## CuAlSi2N4 in I-4, no. 82
r²SCAN results
theoretical band-gap energy: 2.56 eV